Computed values

[PET-OMat-S (machine-learned potential)] orthorhombic nickel monosilicide (Pmmn), under uniaxial strain of +1.5% in the [010] direction, other dimensions fixed: energy relative to the unstrained cell = 1.649 meV/atom, uniaxial stress, positive in tension = 3.034 GPa